Computed values

At the r2SCAN+rVV10 level, F-43m YNiSb(110) on F-43m SiC(110) shows a work of separation W_sep of 2.62 J/m2, a d_min (film–substrate) of 1.99 Å and an interface dipole (ID) of -1.49 eV. According to r2SCAN+rVV10 with HSE06 band edges, I41md NbAs(001) on R-3m Ba2NF(10-14) (remark: this method failed a lab check: a barrier's change between two metals on one substrate) has an E_c − E_F at the interface of 0.0475 eV and an E_F − E_v at the interface of 1.79 eV. According to r2SCAN+rVV10 with HSE06 band edges, the InGaSb2(100) [zincblende (110)]/Ba2PbO4(001) interface has a VBO (InGaSb2 relative to Ba2PbO4) of 2.27 eV and a CBO (InGaSb2 relative to Ba2PbO4) of -0.0241 eV. At the r2SCAN+rVV10 level, CaGa4O7(110)/Ge4As2Te7(0001) shows a work of separation W_sep of 0.541 J/m2, a d_min (film–substrate) of 2.56 Å and an interface dipole (ID) of 0.583 eV. At the r2SCAN+rVV10 with HSE06 band edges level, the ScAuSn(100)/PbTe(100) interface shows a VBO (ScAuSn relative to PbTe) of 1.12 eV and a CBO (ScAuSn relative to PbTe) of 0.891 eV. According to r2SCAN+rVV10, Ti3AlN(100)/Cu(100) has a work of separation W_sep of 3.33 J/m2, a d_min (film–substrate) of 2.40 Å and a contact potential difference of -0.282 eV. According to r2SCAN, a Mo3Ru gate on a-Al2O3 (remark: a learned potential made the glass; this method failed a lab check: effective work function on HfO₂) has a gate electrode EWF of 4.10 eV. At the r2SCAN+rVV10 with HSE06 band edges level, In(110)/MgTiO3(01-12), fit 3 (remark: this method failed a lab check: a barrier's change between two metals on one substrate) shows an E_c − E_F at the interface of 1.16 eV and an E_F − E_v at the interface of 4.11 eV.